{"formula": "Mo", "sg": "Im-3m, No. 229", "case": "pair of substitutional Ru and S atoms on the Mo sublattice, 108-site supercell", "xc": "RPBE on rescaled r²SCAN geometries", "remark": "not checked against measurements; only an order of magnitude, with no vibrational entropy", "base-10 logarithm of the mass-action constant for pair formation at 100 °C (dilute solution, concentrations per host atom)": 5.0, "base-10 logarithm of the mass-action constant for pair formation at 400 °C (dilute solution, concentrations per host atom)": 3.2}